| compound | symmetry | functional | calculated lowest direct energy gap at the G0W0 level including spin–orbit interaction [eV] | calculated Eg,dir − Eg (G0W0+SOC) [eV] |
|---|---|---|---|---|
| In2ZnGeP4 | #121 | G₀W₀@r²SCAN (with r²SCAN's spin-orbit coupling added) | 1.69 | 0.00 |
| CdAg2SiTeS3 | #8 | G₀W₀@r²SCAN (with r²SCAN's spin-orbit coupling added) | 1.84 | 0.18 |
| NbMg2N3 | #15 | G₀W₀@r²SCAN (with r²SCAN's spin-orbit coupling added) | 3.24 | 0.66 |
| Ta2SrBaO7 | #71 | G₀W₀@r²SCAN (with r²SCAN's spin-orbit coupling added) | 4.68 | 0.48 |
| cubic cesium calcium bromide | - | G₀W₀@r²SCAN (with r²SCAN's spin-orbit coupling added) | 7.33 | 0.18 |
| AuLiS | #70 | G₀W₀@r²SCAN (with r²SCAN's spin-orbit coupling added) | 2.14 | 0.00 |
| bismuth niobate | #88 | G₀W₀@r²SCAN (with r²SCAN's spin-orbit coupling added) | 4.23 | 0.23 |
| Sn2Mg2SbP3 | #5 | G₀W₀@r²SCAN (with r²SCAN's spin-orbit coupling added) | 1.67 | 0.00 |
| SbAsSe3 | Pnma | G₀W₀@r²SCAN (with r²SCAN's spin-orbit coupling added) | 0.98 | 0.01 |
| Zn4Se3S | Pmm2 | G₀W₀@r²SCAN (with r²SCAN's spin-orbit coupling added) | 2.83 | 0.00 |
| Cs5P2I | #140 | G₀W₀@r²SCAN (with r²SCAN's spin-orbit coupling added) | 1.32 | 0.27 |
| AgZnInTe3 | C2221 | G₀W₀@r²SCAN (with r²SCAN's spin-orbit coupling added) | 1.16 | 0.00 |
| SnNa2TeO6 | #14 | G₀W₀@r²SCAN (with r²SCAN's spin-orbit coupling added) | 3.73 | 0.00 |
| Be2HgS3 | #43 | G₀W₀@r²SCAN (with r²SCAN's spin-orbit coupling added) | 3.60 | 0.00 |
| Na2MgBr2Cl2 | Pbam | G₀W₀@r²SCAN (with r²SCAN's spin-orbit coupling added) | 7.14 | 0.00 |
| low-pressure magnesium boron nitride | - | G₀W₀@r²SCAN | 3.29 | 0.00 |
| Ba3Te4O11 | P-1 | G₀W₀@r²SCAN (with r²SCAN's spin-orbit coupling added) | 5.22 | 0.06 |
| Ca4SiN4 | #14 | G₀W₀@r²SCAN | 2.76 | 0.00 |
| MgCdSi2P4 | I-4 | G₀W₀@r²SCAN (with r²SCAN's spin-orbit coupling added) | 2.31 | 0.00 |
| Sc3InS6 | R3 | G₀W₀@r²SCAN (with r²SCAN's spin-orbit coupling added) | 3.13 | 0.40 |
| beta-lead(II) oxide | - | G₀W₀@r²SCAN (with r²SCAN's spin-orbit coupling added) | 3.38 | 0.31 |
| zinc-blende CdS | F-43m | G₀W₀@r²SCAN (with r²SCAN's spin-orbit coupling added) | 2.34 | 0.00 |
| GeI2Br | C2/m | G₀W₀@r²SCAN (with r²SCAN's spin-orbit coupling added) | 3.78 | 0.13 |
| Sb3AsTe6 | #11 | G₀W₀@r²SCAN (with r²SCAN's spin-orbit coupling added) | 0.35 | 0.07 |
| TiCdLi2O4 | #121 | G₀W₀@r²SCAN (with r²SCAN's spin-orbit coupling added) | 5.84 | 0.76 |
| Cd2CaTe3 | #9 | G₀W₀@r²SCAN (with r²SCAN's spin-orbit coupling added) | 2.41 | 0.00 |
| Sn2HgMgP4 | #82 | G₀W₀@r²SCAN (with r²SCAN's spin-orbit coupling added) | 1.36 | 0.00 |
| cation-ordered wurtzite WZn3N4 | - | G₀W₀@r²SCAN (with r²SCAN's spin-orbit coupling added) | 4.03 | 0.24 |
| ZnAg2F4 | #55 | G₀W₀@r²SCAN (with r²SCAN's spin-orbit coupling added) | 3.44 | 0.23 |
| Na2WO4 | Fd-3m | G₀W₀@r²SCAN (with r²SCAN's spin-orbit coupling added) | 7.90 | 0.00 |
| Ba8In6O17 | C2/m | G₀W₀@r²SCAN (with r²SCAN's spin-orbit coupling added) | 2.06 | 0.00 |
| beta-gallium(II) sulfide | - | G₀W₀@r²SCAN (with r²SCAN's spin-orbit coupling added) | 3.08 | 0.24 |